Sr2Pd3AuGa4 (P-4m2, no. 115), neutral strontium vacancy (V(Sr)), 30-atom cell, from the pure elements by r²SCAN -> formation energy E_f 3.31 eV
Cu4Si2Te3Se3 (P1, no. 1) by HSE06 -> mean atomic volume 23.5 A^3/atom
Ti3MoC3N (R3m, no. 160), (11-20)-oriented surface, 6.0 Å film by HSE06 -> WF 3.76 eV
IrSbP (P21/c, no. 14), (010)-oriented surface, 6.2 Å film by HSE06 -> calculated direct gap E_g,dir 0.990 eV